Calculations on a neutral La vacancy (site 2 of 2) in La3Rh9P2 in P-3m1 (28-atom cell, from the pure elements) with r2SCAN yield an energy of formation of 6.04 eV. With r2SCAN, we obtain for FeCo2PdNi4 in P-4m2, no. 115 a density of electronic states g(E) within roughly 0.4 eV on either side of the Fermi level of 0.776 states/eV per atom, a spin polarisation near the Fermi level of -64.83 % and a highest spin magnetic moment among all atomic sites of 3.050 μB. With r2SCAN, we obtain for gadolinium at the molybdenum position in hexagonal moly disilicide (1 of 9 replaced) a substitution energy of 2.66 eV. With HSE12, we obtain for a (100)-oriented CuIn2AsTe2 surface in I-4m2, no. 119 (4.4 Å thick film) an ionization potential of 5.11 eV. Calculations on a neutral aluminum-on-titanium antisite (site 1 of 2) in Al4Ti3C6 in R-3m, no. 166 (52-atom supercell, referenced to the pure elements) with r2SCAN+rVV10 yield an energy of formation of 3.35 eV. Calculations on a 2D sheet of Nb3WSe8 in Cm, no. 8 (layer count 2) with HSE06+D3(BJ) yield a computed electronic band gap of 0.00 eV. With PBEsol, we obtain for PdPt2Sb2 in R-3m, no. 166 a density of electronic states g(E) within roughly 0.2 eV on either side of the Fermi level of 0.367 states/eV per atom, a polycrystalline shear modulus in the Voigt-Reuss-Hill approximation of 30.74 GPa, a Hill Young's modulus E_H of 86.11 GPa, a C11 of 174.9 GPa, a C12 of 140.7 GPa and a C13 of 111.1 GPa. Calculations on a (11-20)-oriented Sc2SbTe surface in R3m, no. 160 (8.1 Å thick film) with HSEsol yield a density of electronic states g(E) within roughly 0.2 eV on either side of the Fermi level of 0.361 states/eV per atom. Calculations on a (11-20)-oriented Mg4Ag3Sn surface in R-3m, no. 166 (7.1 Å thick film) with r2SCAN yield a density of electronic states g(E) within roughly 0.2 eV on either side of the Fermi level of 0.276 states/eV per atom. Calculations on BaSrNiO4 in Cmcm with r2SCAN-L (remark: doubtful: it includes the strain energy of another functional's geometry) yield an enthalpy of formation of -2.10 eV atom⁻¹. With HSE06, we obtain for a (100)-oriented LaZnPO surface in P4/nmm, no. 129 (8.0 Å thick film) an EA of 2.14 eV. Calculations on a (100)-oriented MgIrZn2 surface in I-4m2, no. 119 (3.8 Å thick film) with LDA yield an electron work function of 3.29 eV.